C2 Li2 N2 S1 Se1 [P1, no. 1], P1 order with 56% unlike pairs by r2SCAN+SOC (remark: doubtful: it includes the strain energy of another functional's geometry) → energy difference ΔE with respect to the Pm ordered configuration -0.294 meV atom⁻¹
Ca3 Ge1 Si1 Sr1 [Cm, no. 8] by PBEsol → energy difference ΔE with respect to the Pm ordered configuration -0.006 meV atom⁻¹
Ba2Pd2SeS3 [C2] by HSE12 (remark: doubtful: it includes the strain energy of another functional's geometry) → energy difference ΔE with respect to the Pm ordered configuration -1.789 meV atom⁻¹
Co2 Ge1 Mo1 Si2 Ti3 [Imm2, no. 44] by HSE12 (remark: doubtful: it includes the strain energy of another functional's geometry) → energy difference ΔE with respect to the Pm ordered configuration 2.217 meV atom⁻¹
In3GaTeSe2S [Cm], Cm order with 0% unlike pairs by HSE06+D3 → energy difference ΔE with respect to the Pm ordered configuration 14.02 meV atom⁻¹
K2 Mg1 S1 Se3 Zr1 [C2/m, no. 12], C2/m order with 44% unlike pairs by PET-OMat-S (machine-learned potential) → energy difference ΔE with respect to the Pm ordered configuration 7.501 meV atom⁻¹
Cl3 Cs1 I1 In2 Tl1 [Cm, no. 8] by LDA (remark: doubtful: it includes the strain energy of another functional's geometry) → energy difference ΔE with respect to the Pm ordered configuration -16.47 meV atom⁻¹
VMo3B4 [Cmc21], Cmc21 order with 40% unlike pairs by r2SCAN-L (remark: doubtful: it includes the strain energy of another functional's geometry) → energy difference ΔE with respect to the Pm ordered configuration 3.548 meV atom⁻¹